Computed values

| formula | case | theory | remark | result |
|---|---|---|---|---|
| α-cristobalite SiO₂(101) slab with single (Q3) silanols at a coverage of 4.9 nm⁻² | Ti atom (in C12H21O5Ti; bonded to 2 O and 3 C, and to O of the surface) of the adsorbed product of the step O-Ti(C5Me5)(OMe)2* + O3 → O-Ti(OMe)2(C5Me5O3)* (earlier: Ti(C5Me5)(OMe)3 binds at O-H and loses OMe as MeOH), coverage 0.61 per nm² | HSE06 ΔSCF on r2SCAN+rVV10 geometries | not checked against measurements; the product may have lower forms; less sure for a transition metal in a compound | core-level Ti 2p3/2 binding-energy shift (relative to Ti bonded to 3 O and 5 C in gaseous Ti(C5Me5)(OMe)3) 0.85 eV |
| clean (100) surface of TiN | surface Ti atom (bonded to 5 N, and to N of the adsorbate; level with the adsorbate-free surface's top heavy atom; one of 2 alike) beside the adsorbed product of the step SiH(NMe2)3 → SiH(NMe2)2* + NMe2*, coverage 0.86 per nm² | RPBE ΔSCF on r2SCAN+rVV10 geometries | its lab check passed, but had no case like this; the program warned about the relaxation's electronic state; the product may have lower forms | Ti 2p3/2 chemical shift referenced to the substrate's own Ti 2p3/2 line 0.20 eV |
| anatase TiO₂(001) hydroxylated to 4.7 terminal OH groups/nm² | surface Ti atom (bonded to 5 O and H; 1.7 Å below the adsorbate-free surface's top heavy atom) beside intact adsorbed SiH2Cl2, coverage 0.78 per nm² | HSE06 ΔSCF on r2SCAN+rVV10 geometries | its lab check passed, but had no case like this; the real surface's full reconstruction is left out; partly dissociated, with a bond stretched by over 18%; less sure for a transition metal in a compound | Ti 2p3/2 chemical shift referenced to the substrate's own Ti 2p3/2 line 0.03 eV |